DFT results

With TASK, we obtain for an O vacancy with added S near the interface of amorphous HfO2 on amorphous InGa3Zn2O8 (0.2 Å into the amorphous HfO2 from interface 1) (remark: one site in one model; the glass itself may hold the carrier; includes a wider rearrangement of the stack; the same calculation in HSE06 missed its lab check) a +4/0 trap level above the valence band edge of amorphous InGa3Zn2O8 of 1.93 eV.
Calculations on H interstitial near the amorphous Al2O3/amorphous InGa3Zn2O8 interface (within amorphous InGa3Zn2O8, 4.0 Å off interface 1, attached to 1 O in charge state q = +1, to 1 Ga and 1 Zn in charge state q = -1) with HISS (remark: one site in one model; one charge is only metastable; includes a wider rearrangement of the stack; the same calculation in HSE06 missed its lab check) yield a +1/0 trap level above the valence band edge of amorphous InGa3Zn2O8 of 6.83 eV.